crystal; case; method; remark; result
clean InAs(110); neutral B atom on In's site, 1.57 nm² cell; HSE06-D3(BJ)//r2SCAN+rVV10; r2SCAN+rVV10 missed its lab check; "segregation energy from the sixth atomic layer to the top atomic layer (negative if favourable) -0.35 eV; segregation energy from the sixth atomic layer to the second atomic layer (negative if favourable) -0.30 eV; segregation energy from the sixth atomic layer to the third atomic layer (negative if favourable) -0.10 eV; segregation energy from the sixth atomic layer to the fourth atomic layer (negative if favourable) -0.05 eV"
clean (110)-oriented GaAs surface; neutral Ge atom on Ga's site, 1.35 nm² surface cell; HSE06-D3(BJ)//r2SCAN+rVV10; r2SCAN+rVV10 missed its lab check; "segregation energy from the sixth atomic layer to the top atomic layer (negative if favourable) -0.98 eV; segregation energy from the sixth atomic layer to the third atomic layer (negative if favourable) -0.19 eV"
clean (110)-oriented GaSb surface; neutral N atom on Sb's site, 1.58 nm² surface cell; rev-vdW-DF2//r2SCAN+rVV10; r2SCAN+rVV10 missed its lab check; "segregation energy from the sixth atomic layer to the top atomic layer (negative if favourable) -0.47 eV; segregation energy from the sixth atomic layer to the second atomic layer (negative if favourable) -0.46 eV; segregation energy from the sixth atomic layer to the third atomic layer (negative if favourable) 0.06 eV; segregation energy from the sixth atomic layer to the fourth atomic layer (negative if favourable) -0.09 eV"